Simulation summary

crystal, space group, case, functional, electron effective mass m* [m0], observed
KTaO3, Pm-3m, "+2% biaxial strain in the (110) plane, other dimensions held", GLLB-SC, 0.54, "KTaO3 (Pm-3m): electron mass = 0.5 m_e (density-of-states, degenerate n-type, Schottky barrier tunnelling)"